Calculated properties

Calculations on the reaction C4H10O3P* + H2O → BuPO3H2 + OH* at a full inhibitor layer of butylphosphonic acid (bound by BuPO3H2 + OH* → PC4H10O3* + H2O; 3.4 per nm²) on a-SiO$_2$ with a surface OH coverage of 4.1 per nm² (supercell area 1.45 nm², p$_{gas}$ = 10 Pa) with transition-state theory on ωB97M-V//r2SCAN+rVV10 (remark: r2SCAN+rVV10 missed its lab check on layers' densities and losses; one patch of a glass that a learned potential made; the saddle covers only part of the step; the slab has a lower form; the top comes before the co-reactant splits) yield an Arrhenius activation energy referenced to the adsorbed state at 250 °C of 1.37 eV, a lg(k/s⁻¹) for the reaction starting from the adsorbed state, 250 °C of -0.4, a log10 of the reverse rate constant in s⁻¹ at 250 °C of 3.6 and a lg of the reactive collision probability at the surface at 250 °C of -9.6.

Calculations on wurtzite-structure AlN containing 4.17 at.% zinc and 4.17 at.% titanium relative to total cations (cell relaxed to zero stress, single Al$_{44}$Zn$_2$Ti$_2$N$_{48}$ SQS, lowest-energy polarization inversion path found with no imposed uniformity, 48 f.u.) with HSE06 on r2SCAN+rVV10 geometries yield a computed VBM–CBM gap (at the transition state) of 4.01 eV.

With r2SCAN-D4//ωB97X-D3(BJ), we obtain for the gas-phase dissociative ionization e⁻ + PbMe → Pb⁺ + CH3 + 2 e⁻ (remark: not checked against measurements) a minimum energy thermochemically required for the reaction at 0 K of 8.56 eV.

With ωB97M-V//ωB97X-D3(BJ), we obtain for the gas-phase dissociation FeCpCl(CO)⁺ → FeCpCl + CO⁺ (remark: not checked against measurements) a fragmentation energy at 0 K of 6.83 eV.

Calculations on a substitutional Ga impurity at the Ge site in rutile GeO$_2$ (space group P4$_2$/mnm, #136) (chemical potentials referenced to the elemental phases) with HSE06 (remark: not checked against measurements) yield a defect formation energy at mid-gap of 0.30 eV, an equilibrium charge state for a mid-gap Fermi level of -1 e, an energy of formation for net charge 0 with the electron chemical potential at the VBM of 1.97 eV and an energy of formation for net charge -1 with the electron chemical potential at the VBM of 2.21 eV.

Calculations on NH3 adsorbed on Ru(0001), with a full layer of H in fcc hollows (coverage 0.99 per nm², intact) with vdW-DF2 (remark: not checked against measurements) yield an energy of adsorption, negative when adsorption is favorable of -0.21 eV.

With ωB97M-V/C-PCM//B3LYP-D4, we obtain for the bond-cleaving attack of HF, accompanied by HCl, on the Si–N bond of the Si3N4 cluster model Si(NHSiH$_3$)$_2$(OH)-NHSiH$_3$ in water (3 extra explicit H2O, [preassociated etchant] = 1 M, associative mechanism) (remark: this method missed its lab check) a ΔG of the reactant complex vs. separated reactants (25 °C) of -7.8 kJ/mol, a first transition-state Gibbs energy referenced to infinitely separated reactants (silicon–fluorine bond formation and 2 hydrogen transfers, 25 °C) of 36.2 kJ/mol, a Gibbs free energy of the first intermediate (adduct) relative to the separated reactants at 25 °C of -13.2 kJ/mol, a relative free energy at 25 °C of the adduct formed as the second intermediate, with the sum of the isolated reactants set to zero of -45.8 kJ/mol, a free energy at 25 °C of the third activated complex (cleavage of the Si-N bond) with the separated reactants taken as zero of -33.4 kJ/mol and a G(product complex) − G(separated reactants) at 25 °C of -72.0 kJ/mol.

With rev-vdW-DF2, we obtain for CH3CCH adsorbed on Hf/N-terminated HfN(100) (remark: this method missed its lab check on binding energies; the program warned about an electronic state) a ΔG$_{ads}$ (harmonic approximation, 200 °C, 10 Pa) of -0.44 eV, a ΔG$_{ads}$ (harmonic approximation, 300 °C, 10 Pa) of -0.19 eV and a ΔG$_{ads}$ (harmonic approximation, 400 °C, 10 Pa) of 0.06 eV.

With r2SCAN with half a core hole, we obtain for an O atom (neighbours Ga at 1.87 Å (which has 4 O), Ga at 1.90 Å (4 O), In at 2.13 Å (5 O); 2.42 Å from the defect) at an O vacancy (charge +2; the missing O was bonded to 3 In and 1 Ga; nearest metals In at 2.2 Å, Ga at 2.4 Å, In at 2.4 Å, In at 2.6 Å and Ga at 3.4 Å) in InGaZnO$_4$ in the amorphous state (1 eV broadening applied, energy calibrant: measured ZnO peak) (remark: such values missed their lab check; a learned potential made the glass) an O K-edge absorption onset at a cross section of 0.25 Mb of 532.41 eV, an O K-edge XAS centroid (528–548 eV) of 538.52 eV, an E$_{peak}$ (O K-edge XAS, peak 1 of 2) of 536.1 eV and an O K-edge XAS peak position (peak 2 of 2) of 538.8 eV.

With one-shot HSE06 on r2SCAN+rVV10 orbitals and geometries, we obtain for a freestanding (110)-oriented film of rocksalt MgO (Fm-3m, 10 cation layers thick) (7 adsorbed H$_2$O per face in a 2×2 cell (50 Å²)) (remark: not checked against measurements; some molecules are loosely bound and turn easily; sensitive to the arrangement of H) a Δ(E$_{vac}$ − E$_{VBM}$) relative to the bare film (bulk VBM, mean of the two faces) of 1.31 eV.

With transition-state theory on r2SCAN+rVV10, we obtain for the reaction Ru(tmm)(CO)3 → Ru(tmm)(CO)2* + CO (Ru(tmm)(CO)3 = tricarbonyl(trimethylenemethane)ruthenium) at a full inhibitor layer of butanal (bound by butanal → C4H8O*; 0.9 per nm²) on non-crystalline Si$_3$N$_4$ with 4.3 surface NH$_2$ and 4.3 surface NH per square nanometer (supercell area 1.16 nm², p$_{gas}$ = 10 Pa) (remark: not checked against measurements; its edge-sharing tetrahedra may be unusually reactive; one patch of a glass that a learned potential made; the slab has a lower form; with estimated vibrations) an Arrhenius activation energy for desorption of the gaseous product at 250 °C of 0.28 eV, a log10(A$_{des}$ / s⁻¹) for the gaseous product at 250 °C of 14.2 and a 250 °C desorption rate constant of the gaseous product, as log10(k/s⁻¹) of 11.5.

Calculations on the band of the twist of SiH2 bonded to C and Si (mixed with the rock of CH3 bonded to Si; one mode per cell) at the reacting site after the step SiH3CH3(g) → SiH2CH3* + H* (at the two atoms of one dimer (bare Si and bare Si)) on bare Si(001) slab with the (2×1) reconstruction (computational cell 2.4 nm² in area) with PBEsol (remark: not checked against measurements; the product may have lower forms) yield an infrared intensity per cell for polarization perpendicular to the surface of 0.0 km/mol.

Calculations on neutral loss of CO on electron ionization of gaseous MoH(CO)$_4$ (products: MoH(CO)$_3$⁺ + CO + 2 e⁻) with ωB97M-V//ωB97X-D3(BJ) (remark: not checked against measurements) yield a minimum energy thermochemically required for the reaction at 0 K of 8.50 eV.

With PBEsol + Boltzmann transport with a constant mean free path, we obtain for La$_2$B$_3$Br (space group P$\bar{6}$m2, #187) (r2SCAN-optimized geometry) (remark: not checked against measurements) a transverse orbital magnetoresistance ratio averaged over three axes for field times mean free path of 100 T nm of 4.5 %, a transverse orbital magnetoresistance ratio averaged over three axes for field times mean free path of 1000 T nm of 99 %, an orbital contribution to the longitudinal magnetoresistance at Bλ = 100 T nm, averaged over x, y and z of 2.0 % and an orbital contribution to the longitudinal magnetoresistance at Bλ = 1000 T nm, averaged over x, y and z of 32 %.

With BEEF-vdW on rev-vdW-DF2 geometries, we obtain for an ordered monolayer of the thiol C10H5F17S (R-SH → RS* + H*, R = 1H,1H,2H,2H-perfluorodecyl, H* on a surface anion) on pristine Cu$_2$O(111) (remark: not checked against measurements; a non-stoichiometric surface may be more stable; a small difference, which magnifies errors; at one density or more, includes a rearrangement of the surface) a grafting energy per additional molecule between grafting densities of 1.61 and 2.15 nm⁻² (negative = favourable) of -2.2 eV and a grafting energy per additional molecule between grafting densities of 2.15 and 3.23 nm⁻² (negative = favourable) of -2.4 eV.

With ωB97M-V//ωB97X-D3(BJ), we obtain for gaseous Ti(NEtMe)3 (name: tris(ethylmethylamido)titanium) a Ti 3d weight in the excess-electron MO of the relaxed anion of 88 %, a Ti 4s weight in the excess-electron MO of the relaxed anion of 4 % and a r$_{rms}$ of the extra electron's orbital in the relaxed anion of 1.3 Å.

With PBEsol, we obtain for aluminum segregated at the Ru(0001)∥Ta-terminated WC-type TaN(0001) coincidence interface (Γ = 1/1.01 atoms/nm², 16:13 interface supercell, twisted by 13.9°, TaN lattice strained 2.2% and 2.2%) (remark: the same calculation in r2SCAN missed its lab check; an idealized interface, with no sites tried inside the TaN; the conductor would break within itself first) a free-surface minus interface segregation energy per solute atom (Rice-Wang, negative = embrittling), with the solute on the TaN fracture surface of 0.46 eV.

With r2SCAN-D4/SMD//B3LYP-D4 with 12 explicit outer waters, we obtain for the aqueous half-reaction [Fe(C2H6O7P2)(H2O)5]⁺ + e⁻ ⇌ [Fe(C2H6O7P2)(H2O)4] + H2O (ligand, in any protonation state: 1-hydroxyethane-1,1-diphosphonate) (remark: the method's mean absolute error on like measurements is 0.30 V) a standard reduction potential vs. SHE of 0.32 V.

Calculations on a single Ru adatom on 1 ML pseudomorphic Au/W(110) with RPBE (remark: not checked against measurements; the added element's arrangement is assumed) yield an adatom migration barrier for hopping in the most favorable direction of 0.393 eV and an adatom–surface atom exchange barrier, E$_{ex}$ of 0.300 eV.

Calculations on the gas-phase dissociative ionization e⁻ + SnMe2(OMe)2 → SnMe(OMe)2 + CH3⁺ + 2 e⁻ with B2GP-PLYP-D3(BJ)//ωB97X-D3(BJ) (remark: not checked against measurements) yield a minimum energy thermochemically required for the reaction at 0 K of 12.61 eV.

With r2SCAN, we obtain for an O atom (of a hydroxyl; neighbours Ga at 1.88 Å (which has 4 O), Ga at 1.96 Å (4 O); H at 0.991 Å; 0.99 Å from the defect) at interstitial H (charge +1; as a hydroxyl; nearest metals Ga at 2.4 Å, Ga at 2.4 Å, In at 2.9 Å, In at 3.1 Å and Ga at 3.1 Å) in amorphous 2:2:1 indium-gallium-zinc oxide (remark: not checked against measurements; a learned potential made the glass; without the cell's charged background, about 0.2 eV higher per unit of positive charge; with the core hole its sign may differ) an O 1s binding energy shift in the initial-state approximation, relative to the O mean in the pristine film of 0.86 eV and an initial-state contribution to the O 1s binding energy shift, referenced to the same atom with no defect present of 1.28 eV.

Calculations on CHNH$_2$* → CNH$_2$* + H* on Si-terminated TiSi(210) (b < c < a) with harmonic transition-state theory on optB88-vdW//rev-vdW-DF2 (remark: the same calculation in rev-vdW-DF2 missed its lab check on barriers) yield a 200 °C forward rate constant, log10(k/s⁻¹) of 3.9, a 300 °C forward rate constant, log10(k/s⁻¹) of 5.6, a 400 °C forward rate constant, log10(k/s⁻¹) of 6.7 and a log10 of the reverse reaction rate per site in s⁻¹ at unit coverages and 300 °C of 8.3.

Calculations on MoOBr adsorbed on the (110) facet of Mo$_3$Si with Si as the terminating layer with rev-vdW-DF2 (remark: this method missed its lab check on binding energies) yield a ΔG$_{ads}$ (harmonic approximation, 200 °C, 10 Pa) of -3.80 eV, a ΔG$_{ads}$ (harmonic approximation, 300 °C, 10 Pa) of -3.50 eV and a ΔG$_{ads}$ (harmonic approximation, 400 °C, 10 Pa) of -3.21 eV.

Calculations on chlorine loss from adsorbed SiH$_2$Cl$_2$ (SiH$_2$Cl$_2$* → SiH$_2$Cl* + Cl*) on the Si/Ti-terminated C54-TiSi$_2$(131) slab with bulk axes a < b < c with harmonic transition-state theory on r2SCAN+rVV10//rev-vdW-DF2 (remark: the same calculation in rev-vdW-DF2 missed its lab check on barriers; it probably has a faster way to split) yield a 200 °C forward rate constant, log10(k/s⁻¹) of 7.9, a 300 °C forward rate constant, log10(k/s⁻¹) of 8.8, a 400 °C forward rate constant, log10(k/s⁻¹) of 9.4, a log10 of the reverse reaction rate per site in s⁻¹ at unit coverages and 300 °C of -2.3 and a log10 of the reactive sticking coefficient at 300 °C of 0.0.